According to r2SCAN+rVV10, a free-standing (111) slab of polar orthorhombic (Pca21) ZrO<sub>2</sub> with 8 cation layers (polarization along c, 1 OH⁻ adsorbed on the positive surface and 1 H⁺ on the negative surface per 46 Å² cell) (remark: not checked against measurements) has a deviation of the cation interplanar spacing d_1,2 from its bulk value (planes indexed from the surface with positive polarization charge) of 0.3 %, a deviation of the cation interplanar spacing d_2,3 from its bulk value (planes indexed from the surface with positive polarization charge) of -0.3 %, a deviation of the cation interplanar spacing d_3,4 from its bulk value (planes indexed from the surface with positive polarization charge) of -0.1 %, a deviation of the cation interplanar spacing d_4,5 from its bulk value (planes indexed from the surface with positive polarization charge) of 0.0 %, a deviation of the cation interplanar spacing d_5,6 from its bulk value (planes indexed from the surface with positive polarization charge) of 0.0 % and a deviation of the cation interplanar spacing d_6,7 from its bulk value (planes indexed from the surface with positive polarization charge) of 0.2 %.
According to r2SCAN+rVV10, a T-phase (P42/nmc) Hf<sub>0.5</sub>Zr<sub>0.5</sub>O<sub>2</sub> (110) film with 6 layers of metal ions and vacuum on both sides (indices based on a 3.6 × 3.6 × 5.2 Å unit cell, layered Hf/Zr ordering, bare surfaces) (remark: this method missed its lab check; it may have no barrier to the lower form; only metastable) has a percentage change from bulk in the separation of cation layers 1 and 2 (labelled from the surface inwards, mean of upper and lower faces) of 2.4 %, a percentage change from bulk in the separation of cation layers 2 and 3 (labelled from the surface inwards, mean of upper and lower faces) of 1.0 % and a percentage change from bulk in the separation of cation layers 3 and 4 (labelled from the surface inwards, mean of upper and lower faces) of 0.6 %.
At the r2SCAN+rVV10 level, a substrate-free HfO<sub>2</sub> film 5 cation layers thick, cut parallel to the (100) plane of the antipolar Pbca crystal (indices based on a 10.0 × 5.2 × 5.0 Å unit cell, bare surfaces) (remark: this method missed its lab check) shows a cation layer 1–2 spacing change vs. bulk (layer 1 on the higher-E<sub>vac</sub> side) of -2.3 %, a cation layer 2–3 spacing change vs. bulk (layer 1 on the higher-E<sub>vac</sub> side) of 0.2 %, a cation layer 3–4 spacing change vs. bulk (layer 1 on the higher-E<sub>vac</sub> side) of -1.1 % and a cation layer 4–5 spacing change vs. bulk (layer 1 on the higher-E<sub>vac</sub> side) of 5.1 %.